compound  symmetry  system  functional  remark  formation energy [eV]
ScGaN2  R-3m  Va_Sc (q = 0), 28-atom cell, from the pure elements  DFT-HSE06  doubtful: it includes the strain energy of another functional's geometry  10.04